Simulation summary

With HSEsol, we obtain for K2HgSnS4 [#121] a magnetization M of 0.0 μB per atom. With DFT (r2SCAN), we obtain for Ag2CuF4 [Cmce] a ΔE_f of -1.4 eV/atom. Calculations on WMn2Co4Ga [#123] with DFT (r2SCAN) yield a calculated bandgap energy of 0.0 eV. Calculations on Hf3S [#82] with r²SCAN+rVV10 yield a ΔE_f of -0.8 eV/atom.